First-principles data

At the RPBE level, Si diffusion along the Σ17 (530)[001] symmetric tilt grain boundary in bcc W (remark: the same calculation in r2SCAN missed its lab check) shows an E_m(Si_W–V_W) along [3-50] of 1.93 eV, a Si interstitial(cy) migration barrier along [001] of 1.95 eV and a Si interstitial(cy) migration barrier along [3-50] of 3.03 eV.